First-principles data

Formula; Functional; Near-Fermi-level density of states (DOS, window half-width ≈ 0.4 eV) [states/eV per atom]
fcc magnesium metal; RPBE; 0.474